Simulation summary

[SevenNet-0 (machine-learned potential)] RhSb3Se3S5 (Cm) (remark: doubtful: it includes the strain energy of another functional's geometry): ΔE_f = -0.20 eV per atom
[SevenNet-l3i5 (machine-learned potential)] Sr2CaNi9 (R3m): cell volume per atom = 15.2 Å³/atom
[HSE06] Y2SiSe (R-3m), (11-20) surface plane, 6.1 Å film: electronic density of states near the Fermi level (within about 0.2 eV) = 0.630 states/eV per atom
[r2SCAN-L] Mg2Cu3P (P63/mmc), Au substituting for Mg, 1 in 12: electronic density of states near the Fermi level (within about 0.4 eV) = 0.215 states/eV per atom
[r2SCAN] SrRhIrGe2 (I-4m2), neutral Ge on the Rh site, 25-atom cell, from the pure elements: formation enthalpy = 2.84 eV
[BEEF-vdW] ZrAuIn (P-62m), (10-10) surface plane, 18.7 Å film (remark: doubtful: it includes the strain energy of another functional's geometry): specific surface energy = 1.31 J m⁻²
[HSE06] Y2IrAl3 (P63/mmc), Ca incorporated on the Y sublattice, 1 in 12: electronic density of states near the Fermi level (within about 0.4 eV) = 0.281 states/eV per atom
[HSE06] BaAuAl6 (P4/mmm), Ga substituting for Al (5-fold site), 1 in 24: ΔE_sub = -0.42 eV
[optB88-vdW] BaIrGe3 (I4mm), Si incorporated on the Ge sublattice (4-fold site), 1 in 15 (remark: doubtful: it includes the strain energy of another functional's geometry): ΔE_sub = 0.04 eV
[MS-B86bl] Sc4PdAg3 (P4/mmm): electronic density of states near the Fermi level (within about 0.4 eV) = 0.768 states/eV per atom
[r2SCAN] Ag3AuHg4S4 (P-1): ρ_calc = 8.265 g/cm³, average nearest-neighbor distance ⟨d_NN⟩ = 2.386 Å, lattice constant a = 6.283 Å, b-axis lattice constant = 6.366 Å, length of lattice vector c = 7.948 Å, mean separation ⟨d⟩ between gold and its 2 closest neighbors = 2.317 Å
[r2SCAN] HgGeF6 (R-3), neutral Ge on the Hg site, 32-atom cell, from the pure elements: formation enthalpy = -1.14 eV
[r2SCAN] Sr2Rh4Sn3Bi (P-4m2), neutral Sn vacancy (4-fold site), 30-atom cell: electronic density of states near the Fermi level (within about 0.4 eV) = 0.581 states/eV per atom
[HSE06] Sn7Ge3Si4 (P1), neutral Si vacancy (site 1 of 4), 42-atom cell, from the pure elements (remark: doubtful: it includes the strain energy of another functional's geometry): formation enthalpy = -0.22 eV
[HSE06] Ir2In5 (C2/c), (001) surface plane, 3.8 Å film: computed band gap E_g = 0.00 eV
[HSE06] Ni6AuZn5 (P2/m), neutral Zn vacancy (next to 2 Au, 8 Ni and 2 Zn), 24-atom cell, from the pure elements (remark: doubtful: it includes the strain energy of another functional's geometry): formation enthalpy = 2.34 eV
[r2SCAN] Cu4In4SeS7 (Imm2): ΔE_f = -0.63 eV per atom
[r2SCAN] Cr5Pt3 (Cmmm), Au incorporated on the Pt sublattice (next to 8 Cr and 4 Pt), 1 in 12 (remark: doubtful): electronic density of states near the Fermi level (within about 0.4 eV) = 0.543 states/eV per atom, spin polarization P close to the Fermi level = 18.84 %, total spin moment m_s of the cell = 13.07 μ_B, largest local spin magnetic moment μ_spin = 3.120 μ_B
[PET-OMat-S (machine-learned potential)] Ca3Ni2Ga4 (C2/m): ΔE_f = -0.45 eV per atom
[r2SCAN+SOC] Mg3Y2 (P4/mmm), neutral Mg vacancy (site 3 of 4), 40-atom cell, Y-rich (remark: doubtful: it includes the strain energy of another functional's geometry): formation enthalpy = 1.16 eV
[HISS] ZrPd14Au (P4/mmm), neutral C interstitial defect, 32-atom cell: electronic density of states near the Fermi level (within about 0.4 eV) = 0.454 states/eV per atom
[r2SCAN] MgScGa (F-43m): lattice constant a = 6.444 Å, ρ_calc = 3.449 g/cm³, average nearest-neighbor distance ⟨d_NN⟩ = 2.791 Å, min. internuclear distance = 2.791 Å
[HSE06] YHfSb (P4/nmm), neutral H interstitial defect, 24-atom cell: electronic density of states near the Fermi level (within about 0.4 eV) = 0.562 states/eV per atom
[HSE03] PdPtGe (P63mc), (10-10) surface plane, 14.2 Å film: electronic density of states near the Fermi level (within about 0.2 eV) = 0.325 states/eV per atom